Computed values

F_i in a supercell of amorphous HfO<sub>2</sub> between TiN(001) electrode slabs, embedded 2.2 Å in the electrode at interface 1, 8.6×10¹³ cm⁻² by LAK (remark: one site in one model; the defect moves or rebonds away from this site; only metastable here; not checked against measurements) => ΔE<sub>f</sub> at the gate-electrode Fermi level, F<sub>2</sub> molecules as reference 1.78 eV